Computed values

According to rev-vdW-DF2, the band of the symmetric As-H stretch of AsH2 bonded to Si (mixed with the Si-H stretch of SiH bonded to three Si; one mode per cell) at the reacting site after the step AsH3(g) → AsH2* + H* (at two bonded surface atoms (bare Si and bare Si)) on otherwise H-covered Si(110) (1.3 nm² cell) (remark: not checked against measurements; the product may have lower forms) has an infrared band strength per cell for out-of-plane polarisation of 0.0 km/mol. According to rev-vdW-DF2, the band of the symmetric Si-F stretch of F bonded to Si (one mode per cell) on amorphous SiO2 with 4.1 F per nm² (1.5 nm² cell) (remark: not checked against measurements; one small patch, and a learned potential made the glass) has an infrared band strength per cell for out-of-plane polarisation of 3.4 km/mol.